Computed values

[PET-OMAD-S+D3(BJ) (machine-learned potential)] ordered SnS₁.₅Se₀.₅ in #12: V/N = 22 Å3/atom
[WC] PtIr3Ge2Si2 in Pm: calculated band gap = 0.0 eV
[PBE] ZnCd₂Sb₂P₄ in #111 (remark: doubtful: the cell and its end members may not have kept one structure): ΔE_mix vs. P4̄3m Zn₃Sb₂P₄ and P4̄3m Cd₃Sb₂P₄ = -7.493 meV atom⁻¹
[PBEsol] BeCo₂Si in #225: a = 5.306 Å, ρ = 6.888 g/cm^3, average nearest-neighbour interatomic distance = 2.298 Å, shortest interatomic contact = 2.298 Å
[HSE06@PBE] Bi₂O₂Se in #139, (101) surface, 11.2 Å thick film: conduction band minimum below the vacuum level = 3.1 eV
[PBEsol] Li₂VMoO₄ in #12, (010) surface, 4.1 Å thick film (remark: doubtful): maximum local spin moment = 0.387 Bohr magnetons
[PBEsol] Pb₆SeS₂Te₃ in #8: ΔH_f = -0.4 eV per atom
[LDA] TiVSi₄ in #13, (001) surface, 5.8 Å thick film: DOS within ~0.2 eV of E_F = 0.647 states/eV per atom